r2SCAN+rVV10 predicts that PEt3 adsorbed on α-cristobalite SiO2(101) with 4.9 single silanols per nm² (undissociated, 0.61 molecules/nm²) has a closest nonbonded contact between adsorbate P and surface H of 2.15 Å and a largest adsorption-induced change in P-C bond length of -0.017 Å.